the Al_Si substitutional defect at the (011) twin boundary of MnP-type NiSi (segregant areal density 3.01 nm^-2) was studied in r2SCAN (remark: the solute's site lies off the boundary plane), where its minimum Al–Ni separation equals 2.38 Å, its minimum Al–Si separation equals 2.64 Å, its Bader charge qB of the Al impurity equals 1.97 e and its grain boundary expansion relative to the clean boundary, measured along the boundary normal equals 0.04 Å.

A H interstitial complexed with a Hf-on-Si substitution (H_i–Hf_Si) in low quartz (silicon(IV) oxide) (N↑ − N↓ equivalent to 1 μB at q = 0 and 0 μB at q = -1, higher-lying local minimum at q = -1) was studied in r2SCAN (remark: one charge is never the lowest (negative U)), where its mass-weighted atomic displacement between the relaxed 0 and -1 charge states equals 6.22 amu^½ Å and its maximum atomic displacement between charge states 0 and -1 equals 0.87 Å.

Within LAK on r2SCAN geometries, a Zn atom (bonded to 4 O; 3.75 Å from the defect) at an O vacancy (charge 0; the missing O was bonded to 1 In, 1 Ga and 1 Zn; nearest metals Zn at 1.7 Å, In at 1.8 Å, Ga at 2.4 Å, Zn at 2.9 Å and In at 3.2 Å) in amorphous oxide with a metal composition of In:Ga:Zn = 2:1:2 (remark: such values missed their lab check; a learned potential made the glass) is found to have a ⁶⁷Zn NQCC (C_Q) of -17.6 MHz.

The reaction Mo(cht)(CO)3 → Mo(cht)(CO)2* + CO (Mo(cht)(CO)3 = tricarbonyl(cycloheptatriene)molybdenum) on a-Ta2O5 slab with 4.7 surface OH per nm² (supercell area of 1.27 nm²) was studied in r2SCAN+rVV10 (remark: not checked against measurements; one patch of a glass that a learned potential made; other bonds change too; the slab has a lower form), where its reaction energy before product desorption, relative to the separated reactants equals -0.62 eV, its reaction energy between isolated reactants and isolated products equals -0.09 eV and its energy required to desorb the gaseous product equals 0.53 eV.

wurtzite AlN containing 8.33 at.% yttrium relative to total cations (fully relaxed, single Al44Y4N48 SQS, single domain) was studied in LDA (remark: not checked against measurements), where its piezoelectric tensor element e33 equals 1.87 C/m2, its piezoelectric tensor element e31 equals -0.73 C/m2, its piezoelectric tensor element e15 equals -0.38 C/m2 and its e31,f equals -1.45 C/m2.

Within HSE06-D3(BJ)//r2SCAN+rVV10 with a ωB97M-V cluster correction, the etch step (*Si)Ge(OH)3 + HCl(g) → *SiH + GeCl(OH)3(g) (HCl breaking the last Ge-Si back bond) on Si(111) surface with each topmost Si atom bonded to one H atom (in-plane cell area of 1.15 nm²) (remark: r2SCAN+rVV10 missed its lab check on barriers) is found to have an E_act (adsorbed reactants → TS) of 1.92 eV, a TS energy relative to isolated reactants of 1.54 eV and a reverse activation barrier with respect to the adsorbed final state of 1.92 eV.

An H atom (neighbours Zn at 1.78 Å (which has 4 O), Zn at 1.80 Å (4 O), In at 2.09 Å (4 O); nearest O at 2.27 and 2.37 Å) with the most spin in its sphere at interstitial H (charge 0; as H on metal; nearest metals Zn at 1.8 Å, Zn at 1.8 Å, In at 2.1 Å, Zn at 2.9 Å and In at 3.5 Å) in amorphous oxide with a metal composition of In:Ga:Zn = 5:1:6 was studied in r2SCAN (remark: a learned potential made the glass; the structure isn't a minimum in HSE06; this form is never the stable one in HSE06), where its s-projected atomic spin population (PAW sphere) equals 0.135 electrons.

Within r2SCAN, an In atom (bonded to 6 O; 2.54 Å from the defect) (the higher in coupling of 2 such) at interstitial H (charge +1; as a hydroxyl; nearest metals Zn at 2.2 Å, In at 2.5 Å, In at 2.5 Å, Zn at 2.7 Å and In at 2.8 Å) in amorphous oxide of In and Zn in the atomic ratio 5:1 (remark: such values missed their lab check, which had only other elements; a learned potential made the glass) is found to have a ¹¹⁵In quadrupole coupling C_Q (eQV_zz/h) of 166 MHz and a quadrupolar asymmetry parameter ηQ of 0.75.

Within rev-vdW-DF2, HMe-amd adsorbed on Al-terminated RuAl(100) (HMe-amd: N,N'-dimethylacetamidine) is found to have a minimum adsorbate–surface N–Al distance of 2.02 Å, a minimum adsorbate–surface C–Al distance of 2.16 Å, a longest C–N bond in the adsorbed species of 1.53 Å and a r(C–C) within the adsorbate of 1.52 Å.

WCl5 on hydroxylated h-La2O3(0001) (10.0 OH/nm²) (adsorbed without dissociation, 0.83/nm²) was studied in r2SCAN+rVV10 (remark: one of several forms of this termination; the surface is metastable, as it has a lower form; a bond of the surface opens), where its net atoms-in-molecules (Bader) charge on the adsorbate equals -0.58 e, its vacuum-level change caused by the adsorbate equals 2.24 eV and its adsorbate magnetic moment, Hirshfeld spin analysis, magnitude equals 1.02 Bohr magnetons.

Within r2SCAN, an O atom (bonded to 2 In and 1 Zn; to 2 In and 2 Zn without the defect; 2.31 Å from the defect) at an O vacancy (charge +2; the missing O was bonded to 2 In and 1 Ga; nearest metals In at 2.1 Å, In at 2.3 Å, Ga at 2.7 Å, Ga at 3.3 Å and Ga at 3.9 Å) in low-density non-crystalline InGaZnO4 (mass density 4.75 g/cm³) (remark: such values missed their lab check; a learned potential made the glass) is found to have a ¹⁷O C_Q of 3.96 MHz and a quadrupolar asymmetry parameter ηQ of 0.69.

Within HSE06 on r2SCAN+rVV10 geometries, non-polar orthorhombic Hf0.5Zr0.5O2 (space group Pbcn) (epitaxially strained to the (001) plane of the polar phase at 0% biaxial strain, in its own lowest-energy orientation, single Hf16Zr16O64 SQS) (remark: not checked against measurements) is found to have an energy relative to the polar orthorhombic Pca2_1 film of 32.9 meV per formula unit.